DFT results

compound; system; method; C(2p) character of the hole left by vertical ionisation [%]; Cl(3p) character of the hole left by vertical ionisation [%]; hole-orbital RMS radius (vertical ionisation) [Å]
gaseous TiCl4(py); name: tetrachloro(pyridine)titanium; ωB97M-V//ωB97X-D3(BJ); 87; 10; 2.1